First-principles data

The removal of one surface atom as SiF4(g) on initially bare 4H-SiC(11-20), after adsorbing 18.6 F per nm² (1.07 nm² cell) was studied in HSE06//r2SCAN+rVV10 (remark: not checked against measurements; a rebuilt layer, which a real surface needn't reach; an upper bound), where its removal energy (at the easiest site found, with any ligands taken from the surface) equals 0.57 eV.